Simulation summary

We ran r²SCAN on a P atom occupying a Se lattice site (site 4 of 6) in Al2 Cu3 Ga1 Se6 (space group No. 5) (1 in 12) and found that its substitution energy is 1.09 eV.

We ran HSE12s on the Ga1 Ni3 Pt4 (100) surface (space group No. 139) (3.8 Å film) (remark: doubtful: the cells may be in different spin or electronic states, so their differences needn't come from the stated change) and found that its magnetic moment is 0.64 μB/atom.

We ran vdW-DF-cx on Fe1 Ge1 Hf1 (space group No. 129) and found that its theoretical band gap is 0.00 eV.

When Sr2In (space group P31m) is calculated with HSE06, the density of states within about 0.4 eV of the Fermi level is 0.713 states/eV per atom.